Q: What does DFT (PBE) give for Li<sub>3</sub>SbO<sub>4</sub> (Pmn2<sub>1</sub>, #31)?
A: The CBM effective mass is 0.54 m0.

Task: estimate the DFT (PBEsol) result for Ca<sub>2</sub>MnCuO<sub>6</sub> (P4/mmm, #123).
Answer: magnetization M 0.23 μ_B/atom

Task: estimate the DFT (PBEsol) result for RbAgCl<sub>2</sub> (P4/mmm, #123).
Answer: c<sub>33</sub> 63.95 GPa and c<sub>44</sub> 5.73 GPa

Task: estimate the DFT (r2SCAN) result for VNbCSi (R3m) (-0.5% biaxial strain in the (0001) plane).
Answer: density of states within about 0.2 eV of the Fermi energy 0.901 states/eV per atom and average Fermi velocity 3.506 10⁵ m/s

Task: estimate the rev-vdW-DF2 result for ScInN<sub>2</sub> (R-3m, #166) (under 6 GPa pressure).
Answer: computed minimum direct band gap 2.655 eV

Q: What does DFT (r2SCAN) give for Sr<sub>2</sub>SnNbO<sub>6</sub> (P4/mmm, #123)?
A: The ΔH<sub>f</sub> is -2.78 eV per atom.

Task: estimate the DFT (PBE) result for BaCaMn2O6 (Fm-3m) (remark: not the ground state).
Answer: magnetization M 0.60 μ_B/atom

Q: What does PET-MAD-S 1.6 (machine-learned potential) give for LiAgCl<sub>2</sub> (R-3m, #166) (-3% strain along the [0001] axis, no transverse cell relaxation)?
A: The strain-induced change in total energy is 3.726 meV atom⁻¹ and the uniaxial stress (+ tensile, − compressive) is -2.102 GPa.

Q: What does GW (G0W0 from PBE) give for rock-salt RbCl?
A: The computed minimum direct band gap is 7.828 eV.
When it is measured, the band gap is 8.2 eV (rocksalt, 80 K, direct, Γ15(3/2)-Γ1 interband threshold, optical absorption).

Q: What does PET-OMat-S (machine-learned potential) give for TaNbO<sub>4</sub> (Cmmm, #65)?
A: The G<sub>Hill</sub> is 95.10 GPa, the Hill Young's modulus E<sub>H</sub> is 251.0 GPa, the Poisson's ratio from the Hill-averaged bulk and shear moduli is 0.320, the longitudinal sound speed in the polycrystalline material is 6.831 km/s, the v<sub>t</sub> (polycrystal) is 3.518 km/s and the Debye temperature from elastic constants is 509.9 K.

Q: What does TPSS give for Y<sub>2</sub>ScGaN<sub>4</sub> (R-3m, #166)?
A: The CBM effective mass is 0.30 m0.

Task: estimate the DFT (LDA) result for Ta<sub>2</sub>NbMoSe<sub>8</sub> (P3m1, #156) (remark: doubtful: it includes the strain energy of another functional's geometry).
Answer: ΔH<sub>f</sub> -0.80 eV per atom